Simulation summary

[ωB97M-V//ωB97X-D3(BJ)] gaseous GeMe(OMe)2, name: dimethoxo(methyl)germanium: Ge 4p weight in the excess-electron MO of the relaxed anion = 42 %, Ge 4s weight in the excess-electron MO of the relaxed anion = 22 %, C 2p weight in the excess-electron MO of the relaxed anion = 14 %, O 2p weight in the excess-electron MO of the relaxed anion = 12 %, H 1s weight in the excess-electron MO of the relaxed anion = 4 %, rms radius of the added electron's orbital at the anion equilibrium geometry = 1.9 Å
[ωB97M-V//ωB97X-D3(BJ)] gaseous GeMe2, name: dimethylgermanium: Ge 4p weight in the excess-electron MO of the relaxed anion = 93 %, H 1s weight in the excess-electron MO of the relaxed anion = 5 %, rms radius of the added electron's orbital at the anion equilibrium geometry = 2.1 Å
[ωB97M-V//ωB97X-D3(BJ)] gaseous GeCl2, name: germanium dichloride: Ge 4p weight in the excess-electron MO of the relaxed anion = 85 %, Cl 3p weight in the excess-electron MO of the relaxed anion = 12 %, rms radius of the added electron's orbital at the anion equilibrium geometry = 1.9 Å
[ωB97M-V//ωB97X-D3(BJ)] gaseous GeEt3Cl, name: chlorotriethylgermane (remark: the ion is at best metastable): Ge 4p weight in the excess-electron MO of the relaxed anion = 43 %, Cl 3p weight in the excess-electron MO of the relaxed anion = 16 %, Ge 4s weight in the excess-electron MO of the relaxed anion = 16 %, C 2p weight in the excess-electron MO of the relaxed anion = 12 %, H 1s weight in the excess-electron MO of the relaxed anion = 6 %, rms radius of the added electron's orbital at the anion equilibrium geometry = 2.1 Å
[ωB97M-V//ωB97X-D3(BJ)] gaseous GeI2, name: diiodogermylene: Ge 4p weight in the excess-electron MO of the relaxed anion = 82 %, I 5p weight in the excess-electron MO of the relaxed anion = 15 %, rms radius of the added electron's orbital at the anion equilibrium geometry = 2.1 Å